DFT results

compound, theory, remark, hop frequency per pathway on the terrace at 25 °C [s⁻¹], hop frequency per pathway on the terrace at 100 °C [s⁻¹], hop frequency per pathway on the terrace at 250 °C [s⁻¹], hop frequency per pathway on the terrace at 400 °C [s⁻¹]
single Ru adatom at a close-packed step on vicinal W(110), transition-state theory on r²SCAN+rVV10, this method missed its lab check on barriers; the slab's magnetism may be an artefact, 0.00015, 0.25, 1300, 140000
isolated Mo adatom at an Ta-alloyed close-packed step edge on Mo(110) (Ta in alternate edge sites), transition-state theory on PBEsol with r²SCAN+rVV10's prefactor, the same calculation in r2SCAN+rVV10 missed its lab check on barriers; the added element's arrangement is assumed, 1.4, 400, 240000, 8.5e+06
lone copper adatom at a B step on Cu(111) whose edge has silver in every second site, transition-state theory on RPBE with r²SCAN+rVV10's prefactor, "the same calculation in r2SCAN+rVV10 missed its lab check on barriers; the adatom is metastable, as it's lower once it enters or rearranges the surface; the added element's arrangement is assumed; only a scale, as the barrier is under 3 kT", 1.8e+11, 3e+11, 5.1e+11, 6.9e+11
single Rh adatom at an A-type step on Rh(111) with Ni in every other edge site, transition-state theory on PBEsol, the same calculation in r2SCAN+rVV10 missed its lab check on barriers; the added element's arrangement is assumed, 2e+09, 8.2e+09, 4.2e+10, 1e+11